Simulation summary

Calculations on boron in place of silicon close to where SiO2 meets the polar surfaces of the 4H polytype of SiC (1.5 Å into the amorphous SiO2 from interface 2, the C face, (000-1), of 4H-SiC against SiO2, at a site bonded to 1 C + 3 O) with TASK (remark: one site in one model; shallow levels aren't counted) yield a stable charge with the Fermi level at the VBM of 4H-SiC of 0.00 e and a stable charge with the Fermi level at the CBM of 4H-SiC of -1 e.